Calculations on MnNbCl6 (#149) with r2SCAN+U+rVV10 yield a ρ of 3.01 g/cm³ and an E_compound − E_competing phases of 42 meV/atom. Calculations on Zr5TiO2 (Pmmm) with DFT (r2SCAN) yield a ΔE_f of -1.5 eV per atom. Calculations on BaLa2U2O10 (#166) with DFT (r2SCAN) yield a shear modulus of 53 GPa and an E-modulus of 142 GPa. With DFT (r2SCAN), we obtain for Li2Ag5F12 (#48) a maximum local magnetic moment of 0.54 μB and a magnetization of 0.05 T.